DFT results

PBE0-D3(BJ)//ωB97X-D3(BJ) gives the gas-phase ion-pair formation e⁻ + ZnEt(NEt2) → Zn(NEt2)⁻ + C2H5⁺ + e⁻ (remark: not checked against measurements) a thermodynamic threshold energy at 0 K of 9.80 eV.
B2GP-PLYP-D3(BJ)//ωB97X-D3(BJ) gives the gas-phase reaction e + SiClBr₂ → SiBr₂ + Cl⁺ + 2e (remark: not checked against measurements) a thermodynamic threshold energy at 0 K of 15.75 eV.
PBE0-D3(BJ)//ωB97X-D3(BJ) gives the gas-phase dissociative ionization e⁻ + BHMeCl → BHCl + CH3⁺ + 2 e⁻ (remark: not checked against measurements) a thermodynamic threshold energy at 0 K of 14.40 eV.
ωB97M-V//ωB97X-D3(BJ) gives the gas-phase ion-pair formation e⁻ + FeCpCl(CO) → FeCpCl⁻ + CO⁺ + e⁻ (remark: not checked against measurements; a ground state's spin is unsure) a thermodynamic threshold energy at 0 K of 13.17 eV.
ωB97M-V//ωB97X-D3(BJ) gives the gas-phase dissociative electron attachment e⁻ + InCl2(Me-amd) → InCl(Me-amd) + Cl⁻ (Me-amd: N,N'-dimethylacetamidinato) (remark: not checked against measurements) a thermodynamic threshold energy at 0 K of 0.49 eV.
B2GP-PLYP-D3(BJ)//ωB97X-D3(BJ) gives the gas-phase dissociative electron attachment e⁻ + RuH(CO)4 → Ru(CO)4⁻ + H (remark: not checked against measurements) a thermodynamic threshold energy at 0 K of 0.16 eV.
PBE0-D3(BJ)//ωB97X-D3(BJ) gives the gas-phase dissociative ionization e⁻ + GeMe3 → GeMe2 + CH3⁺ + 2 e⁻ (remark: not checked against measurements; a structure keeps a stray imaginary mode) a thermodynamic threshold energy at 0 K of 12.11 eV.
B2GP-PLYP-D3(BJ)//ωB97X-D3(BJ) gives the gas-phase dissociative electron attachment e⁻ + AuMe(CO) → Au(CO)⁻ + CH3 (remark: not checked against measurements) a thermodynamic threshold energy at 0 K of 1.81 eV.